Calculated properties

crystal & case & method & remark & Hill bulk modulus [GPa] & Hill shear modulus [GPa] \\
\hline
polar orthorhombic (Pca21) ZrO2 with S on 3.12% of the anion sites & stress-free, Zr32O62S2 cell & r2SCAN+rVV10 & not checked against measurements & 202 & 100 \\
(Sc, V) co-doped monoclinic ZrO2 (P21/c) with 3.12% Sc and 3.12% V on the cation sites & stress-free, Zr30ScVO64 SQS supercell, one configuration & r2SCAN+rVV10 & not checked against measurements & 167 & 83 \\
polar o-Hf0.5Zr0.5O2 co-doped on the cation sublattice with Lu (12.5%) and Nb (12.5%) & stress-free, Hf12Zr12Lu4Nb4O64 SQS supercell, one configuration & r2SCAN+rVV10 & not checked against measurements & 202 & 108 \\
monoclinic (P21/c) Hf0.5Zr0.5O2 with La on 12.5% of the cation sites and W on 6.25% of the cation sites & stress-free, one quasi-random Hf13Zr13La4W2O64 cell & r2SCAN+rVV10 & not checked against measurements; the monoclinic phase is strongly distorted & 160 & 63 \\
polar orthorhombic (Pca21) ZrO2 with Lu on 18.8% of the cation sites and compensating vacancies on 4.69% of the O sites & stress-free, one quasi-random Zr26Lu6O61 cell & r2SCAN+rVV10 & not checked against measurements; the polar phase is strongly distorted & 199 & 85 \\
ZrO2:Li (6.25 cat%) in the monoclinic P21/c phase with compensating V_O on 4.69% of sites & stress-free, Zr30Li2O61 SQS supercell, one configuration & r2SCAN+rVV10 & not checked against measurements & 184 & 82 \\
defective monoclinic ZrO2 (P21/c) containing non-charge-compensated O vacancies, 3.12% of O sites & fully relaxed Zr32O62 supercell & r2SCAN+rVV10 & not checked against measurements & 160 & 90 \\
polar Pca2₁ phase of Hf0.5Zr0.5O2 with 12.5 cat.% La and compensating vacancies on 3.12% of O sites & stress-free, Hf14Zr14La4O62 SQS supercell, one configuration & DFT-LDA & not checked against measurements & 208 & 85 \\